K$_3$LiTe in P$\bar{6}$m2, hexagonal
functional: r2SCAN
G: 4 GPa
Young modulus: 10 GPa

GeSb$_2$Se$_4$ in R3m, rhombohedral
functional: r2SCAN+rVV10
G: 23 GPa
Young modulus: 57 GPa

Mo$_2$Re$_2$CN in P$\bar{6}$m2, hexagonal
functional: r2SCAN
G: 203 GPa
Young modulus: 516 GPa

LiYSnTe$_3$ in Imm2, orthorhombic
functional: r2SCAN+rVV10
G: 24 GPa
Young modulus: 59 GPa

Sr$_2$CeHfO$_6$ in P2$_1$/c, monoclinic
functional: r2SCAN
G: 68 GPa
Young modulus: 175 GPa

CsInAs$_4$ in C2, monoclinic
functional: r2SCAN+rVV10
G: 14 GPa
Young modulus: 34 GPa

Pd$_5$CuCd$_3$ in I4mm, tetragonal
functional: r2SCAN
G: 42 GPa
Young modulus: 114 GPa

V$_4$C$_2$P in Cmcm, orthorhombic
functional: r2SCAN
G: 119 GPa
Young modulus: 308 GPa

Pt$_5$Si$_3$ in Pbam, orthorhombic
functional: r2SCAN
G: 35 GPa
Young modulus: 99 GPa

CdGa$_2$SiP$_4$ in I$\bar{4}$, tetragonal
functional: r2SCAN
G: 49 GPa
Young modulus: 123 GPa

InGeSe$_3$ in R$\bar{3}$, rhombohedral
functional: r2SCAN+rVV10
G: 18 GPa
Young modulus: 46 GPa

Cs$_{12}$Cu$_5$V$_6$O$_{24}$ in C2/m, monoclinic
functional: r2SCAN+U
G: 8 GPa
Young modulus: 22 GPa

In$_7$As$_5$S$_3$ in P3m1, trigonal
functional: r2SCAN+rVV10
G: 16 GPa
Young modulus: 44 GPa

LiCu$_2$Sn in Fm$\bar{3}$m, cubic
functional: r2SCAN
G: 34 GPa
Young modulus: 90 GPa

La$_4$O$_4$(O$_2$)$_3$ in C2/m, monoclinic
functional: r2SCAN+rVV10
G: 27 GPa
Young modulus: 75 GPa

Cu$_5$ZnTi$_4$Ta$_4$O$_{24}$ in P222, orthorhombic
functional: r2SCAN+U
G: 113 GPa
Young modulus: 290 GPa

MgPTe$_3$ in R$\bar{3}$, rhombohedral
functional: r2SCAN
G: 12 GPa
Young modulus: 29 GPa

MgHgSn$_2$P$_4$ in I$\bar{4}$2m, tetragonal
functional: r2SCAN+rVV10
G: 30 GPa
Young modulus: 79 GPa

ordered Ga$_{1.5}$Al$_{1.5}$O$_4$ in Cm, monoclinic
functional: r2SCAN
G: 61.6 GPa
Young modulus: 162 GPa

ordered InTe$_{0.5}$Se$_{0.5}$ in R3m, rhombohedral
functional: r2SCAN+rVV10
G: 14 GPa
Young modulus: 35 GPa

NaAcS$_2$ in R$\bar{3}$m, rhombohedral
functional: r2SCAN+rVV10
G: 24 GPa
Young modulus: 59 GPa

K4PbGe3 in I-4
functional: r2SCAN
G: 9 GPa
Young modulus: 24 GPa

ZnGaAl$_2$ in R3m, rhombohedral
functional: r2SCAN+rVV10
G: 23 GPa
Young modulus: 63 GPa

MgAl$_2$SiO$_6$ in R3, rhombohedral
functional: r2SCAN
G: 153 GPa
Young modulus: 380 GPa

RbSrBi in Pnma, orthorhombic
functional: r2SCAN
G: 10 GPa
Young modulus: 26 GPa

SrCaMg4BiSb3 in P3m1
functional: r2SCAN
G: 28 GPa
Young modulus: 69 GPa

CdIn$_2$GeN$_4$ in I$\bar{4}$2m, tetragonal
functional: r2SCAN+rVV10
G: 62 GPa
Young modulus: 165 GPa

Mg$_5$CdS$_6$ in C2/m, monoclinic
functional: r2SCAN
G: 53 GPa
Young modulus: 130 GPa

Cu$_2$Ta$_4$O$_{11}$ in C2/c, monoclinic
functional: r2SCAN+U
G: 49 GPa
Young modulus: 136 GPa

Hf$_4$IrPt$_3$Sn$_4$ in P$\bar{4}$3m, cubic
functional: r2SCAN
G: 60 GPa
Young modulus: 160 GPa

ilmenite-type MnSnO3 in R-3
functional: r2SCAN+U
G: 57 GPa
Young modulus: 152 GPa

Ba$_3$Sb in C2/m, monoclinic
functional: r2SCAN+rVV10
G: 10 GPa
Young modulus: 25 GPa